DFT results

the reaction SiCl(CH3)2* → Si(CH3)2* + Cl* on W(110) | optB88-vdW//rev-vdW-DF2 (remark: the same calculation in rev-vdW-DF2 missed its lab check) | activation barrier from the adsorbed reactant 0.05 eV
InGaZnO4 with an amorphous structure, In atom (bonded to 7 O; 3.76 Å from the defect) at an O vacancy (charge 0; the missing O was bonded to 1 In, 1 Ga and 2 Zn; nearest metals Ga at 1.5 Å, Zn at 1.7 Å, In at 2.3 Å, Zn at 2.6 Å and Zn at 3.3 Å) | r²SCAN (remark: such values missed their lab check, which had only other elements; a learned potential made the glass) | quadrupole coupling C_Q of ¹¹⁵In 263 MHz | field-gradient asymmetry η 0.51
ZrO2 (space group P42/nmc), interstitial K | r²SCAN (remark: this charge state isn't settled) | Bader charge of the K atom (defect charge -1) 0.55 e
wurtzite AlN with Ca on 6.25% of the cation sites and compensating vacancies on 2.08% of the N sites, stress-free, one quasi-random Al45Ca3N47 cell | r²SCAN+rVV10 | mean Bader charge of Al 2.49 e | mean Bader charge of Ca 1.42 e | mean Bader charge of N -2.48 e
C adlayer on the Ir(111) surface, cell cross-section 1.03 nm^2 | RPBE//rev-vdW-DF2 | mean formation energy per adsorbate (11.6 per nm², against CH4(g) and H2(g)) 2.89 eV | mean formation energy per adsorbate (12.6 per nm², against CH4(g) and H2(g)) 3.05 eV
H-transfer step from adsorbed CH3CNHCH3 to the Ru(0001) surface, CH3CNHCH3* → CH3CNHCH2* + H* | RPBE//rev-vdW-DF2 | activation barrier from the adsorbed reactant 0.93 eV
α-SnO, zinc interstitial defect | HSE06 | distance from the Zn atom to its nearest neighbour, Sn (charge +2) 2.51 Å
wurtzite AlN (space group P63mc), B on Al's site next to interstitial H, charge -1, Cs symmetry, local vibrational mode: the 2nd highest of 5, a bend or wag of H across its bond to B | r²SCAN | share of the mode's kinetic energy (on the defect's H) 0.97 | angle of the motion from the c axis (for the defect's H) 89 degrees
perovskite SrTiO3 with 1 Zr for Ti in 4 formula units, (001) film clamped to the lattice of SrMoO3, space group P1, pseudocubic axes a ≤ b | r²SCAN+rVV10 (remark: this method missed its lab check; for one orientation of the dopants; the cell is polar, so this may be a frozen ferroelectric's response; r2SCAN+rVV10 missed a lab check of how strain shifts anatase's soft mode; omits the quantum motion that keeps real SrTiO3 non-polar) | soft-mode frequency along a 97 cm-1 | soft-mode frequency along b 136 cm-1 | soft-mode frequency along c 158 cm-1 | soft-mode share of the ionic permittivity along a 0.12 | soft-mode share of the ionic permittivity along b 0.17 | soft-mode share of the ionic permittivity along c 0.14
amorphous-phase GeO2, reaction Ge-O + H2O → Ge-OH + H-O of one molecule with one Ge-O bond, transition state for attack on a representative 1.75 Å Ge–O bond, attacked Ge coordinated by 4 O, leaving O by 2 Ge at 122° to that bond | r²SCAN+rVV10 (remark: a learned potential made the glass; the attacked bond doesn't fully break) | Bader charge of the attacked Ge 2.55 e | Bader charge of the leaving O -1.29 e | Bader charge of the molecule's O -1.29 e | Bader charge of the transferred H 0.64 e
Si(001)-(2×1) surface covered with adsorbed hydrogen, band of the Si-H stretch of SiH bonded to three Si (one mode per cell) at the reacting site before the step BH3(g) + H* → BH2* + H2(g) (at a surface Ge atom next to Si), supercell cross-section 2.4 nm² | r²SCAN+rVV10 (remark: not checked against measurements; this method's intensities are noisy on Si and Ge, and weak ones by twofold or more) | infrared intensity (per cell, field normal to the surface) 17 km/mol
surface reaction CoH(ads) + H(ads) → Co(ads) + H2(ads) on Co(0001) | rev-vdW-DF2 (remark: this method puts whole depositions too far uphill) | reaction energy (each species adsorbed separately) 0.51 eV